DFT results

At the GGA-PBEsol level, In2ScGa2AlN6 in Cm shows an orientationally averaged effective hole mass (harmonic average) of 1.170 mₑ.

At the GGA-PBE level, yttrium orthoaluminate in Imma (uniaxial strain ∥ [001]: +0.75%) shows an orientationally averaged effective hole mass (harmonic average) of 0.996 mₑ, an E(ε) − E(0) of 0.648 meV per atom and a uniaxial stress σ (positive in tension) of 2.677 GPa.

According to GGA-PBEsol, AgZn2GaO4 in P2/m (-1.2% uniaxial strain along [001]) has an orientationally averaged effective hole mass (harmonic average) of 0.597 mₑ, an E(ε) − E(0) of 0.533 meV per atom and a uniaxial stress σ (positive in tension) of -1.203 GPa.

At the GGA-PBE level, m-hafnia (uniaxial strain ∥ [010]: -1%) (remark: doubtful) shows an orientationally averaged effective hole mass (harmonic average) of 2.397 mₑ.

According to r²SCAN, BeZn2S2Se in P3m1 has an orientationally averaged effective hole mass (harmonic average) of 0.395 mₑ.

At the GGA-PBEsol level, ordered Cd0.5Zn0.5Ga2O4 in F-43m ((110)-plane biaxial strain: -3.6%) (remark: doubtful) shows an orientationally averaged effective hole mass (harmonic average) of 1.775 mₑ.

At the PBE+D3(BJ) level, InAlN2 in Pmn21 shows an orientationally averaged effective hole mass (harmonic average) of 0.416 mₑ.

At the GGA-PBEsol level, titanium tin oxide (Ti2SnO6) in C2 ((001)-plane biaxial strain: -1%) (remark: doubtful) shows an orientationally averaged effective hole mass (harmonic average) of 4.825 mₑ.